DFT results

When the BaGe3(10-10) surface in P63/mmc is calculated with r2SCAN+rVV10, the specific surface energy is 0.66 J m-2.
We ran r2SCAN+U on the Ac3Al2FeO9(11-1) surface in C2/m and found that its specific surface energy is 1.63 J m-2.
When La2RuSn in Pnma is calculated with r²SCAN, the crystallographic density Dx is 7.16 g/cm³ and the cohesive energy of the solid is 4.93 eV atom⁻¹.
When the CoRe3(20-21) surface in P63/mmc is calculated with r²SCAN, the work function φ is 5.07 eV.